GGA-PBEsol gives Zn_Al (q = 0) in AlZn3Ag3 (P63/m, #176) (28-atom cell) (remark: doubtful) an electronic density of states near the Fermi level (within about 0.4 eV) of 0.235 states/eV per atom.
EAM (force field) predicts that Ni2PdCo3 (P3m1, #156) has a bulk modulus K of 174 GPa.
PET-MAD-S 1.6 (machine-learned potential) gives BiNb6Sb (Pm-3, #200) an atomic volume of 18.9 Å^3/atom.
r²SCAN gives V_S (q = 0) (site 2 of 5) in ordered CdS0.625Te0.375 (Cm, #8) (32-atom cell, from the pure elements) an E_f of 3.07 eV.
HSE06+D3(BJ) predicts that Al4SeS5 (Cm) has an average electron effective mass of 0.51 m_e.
GGA-PBEsol predicts that W3TaGeSi7 (P4mm, #99) has a formation energy from the elements of -0.40 eV/atom.
r²SCAN gives Ni3Sn-type AlLa3 (P63/mmc, #194) an electronic density of states near the Fermi level (within about 0.2 eV) of 1.079 states/eV per atom.
optB88-vdW predicts that Cl_Se (site 1 of 3) in Sn3TaS4Se4 (Pm, #6) (1 in 8) has an electronic density of states near the Fermi level (within about 0.4 eV) of 0.272 states/eV per atom.